## monoclinic Cu<sub>2</sub>O(SeO<sub>4</sub>) (No. 15)
r²SCAN+U+rVV10 results
maximum altermagnetic spin splitting: 0.38 eV
mean altermagnetic spin-splitting energy ⟨ΔE⟩: 0.076 eV
E(lowest non-altermagnetic order) − E(lowest altermagnetic order): 0.1 meV per magnetic atom

## CaCrO3 (Pnma)
r²SCAN+U results
maximum altermagnetic spin splitting: 0.14 eV
mean altermagnetic spin-splitting energy ⟨ΔE⟩: 0.012 eV
E(lowest non-altermagnetic order) − E(lowest altermagnetic order): 0.0 meV per magnetic atom